Calculated properties

| formula | space group | system | functional | remark | surface energy [J/m2] |
|---|---|---|---|---|---|
| orthorhombic Bi1 Ca1 Rh1(100) surface | Pnma | slab thickness = 14.6 Å | PET-OMAD-S (machine-learned potential) | - | 0.73 |
| tetrataenite (NiFe) | - | (110)-oriented surface, slab thickness = 7.0 Å | CHGNet 0.3.0 (machine-learned potential) | - | 1.37 |
| hexagonal Al3 Au1 Si2 Y3(10-10) surface | P-62m | slab thickness = 6.0 Å | HSE06 | doubtful: it includes the strain energy of another functional's geometry | 1.17 |
| tetragonal Co1 Fe1 Ni3(110) surface | I4mm | slab thickness = 3.5 Å | r²SCAN+rVV10 | - | 2.75 |
| tetragonal Co2 Mo1 Ni1(100) surface | I-4m2 | slab thickness = 3.5 Å | SCAN+rVV10 | doubtful: it includes the strain energy of another functional's geometry | 2.89 |
| tetragonal ordered PbSe0.8Te0.2(001) surface | I4/mmm | slab thickness = 15.4 Å | BEEF-vdW | doubtful: it includes the strain energy of another functional's geometry | 0.26 |
| rhombohedral Au1 Ba2 P1(11-20) surface | R3m | slab thickness = 11.4 Å | r²SCAN | - | 0.44 |
| tetragonal Hf2 In1 Pt2 Sb1(110) surface | I-42d | slab thickness = 4.5 Å | PBEsol | - | 1.73 |
| monoclinic As1 Ni1 Ti2(100) surface | P2_1/m | slab thickness = 9.3 Å | SCAN+rVV10 | doubtful: it includes the strain energy of another functional's geometry | 2.02 |
| orthorhombic La1 Pt2 Y1(110) surface | Amm2 | slab thickness = 10.2 Å | MS-B86bl | doubtful: it includes the strain energy of another functional's geometry | 0.94 |
| hexagonal Ge1 Ni1 Pd1(10-10) surface | P-62m | slab thickness = 10.8 Å | r²SCAN | - | 1.61 |
| tetragonal C1 Sb2 Ti4(001) surface | I4/mmm | slab thickness = 7.0 Å | PBEsol | - | 0.81 |
| tetragonal Ga2 Ir3 Zn1(110) surface | P4/mmm | slab thickness = 8.5 Å | TM | doubtful: it includes the strain energy of another functional's geometry | 2.22 |
| triclinic Ag1 Ba1 F5(100) surface | P-1 | slab thickness = 8.3 Å | r²SCAN | - | 0.42 |
| monoclinic La1 Mo1 O4(010) surface | C2/c | slab thickness = 5.7 Å | PBEsol | - | 0.95 |
| tetragonal Al1 Ca1 Cu1(100) surface | I4/mmm | slab thickness = 4.3 Å | MS0 | doubtful: it includes the strain energy of another functional's geometry | 0.98 |